| Formula | System | Method | Remark | Calculated mean energy of the second-lowest majority-spin Mn d level in the gap (above the valence band edge) [eV] | Calculated bottom of the second-lowest majority-spin Mn d level in the gap (above the valence band edge) [eV] | Calculated top of the second-lowest majority-spin Mn d level in the gap (above the valence band edge) [eV] | Filling of the second-lowest majority-spin Mn d level in the gap [%] | Share on Mn of the second-lowest majority-spin Mn d level in the gap [%] |
|---|---|---|---|---|---|---|---|---|
| heavily manganese-doped 3C-SiC (F-43m, doping concentration 1.5×10²¹ cm⁻³, 3.12% C-site substitution) | q = 0 dopants in a periodic supercell, undoped-host r2SCAN lattice parameters, site symmetry Cs, scalar-relativistic | LAK on r2SCAN geometries | not checked against measurements; another form is close in energy, and other methods may prefer it; the valence band edge is ill-defined | 0.99 | 0.93 | 1.07 | 100 | 75 |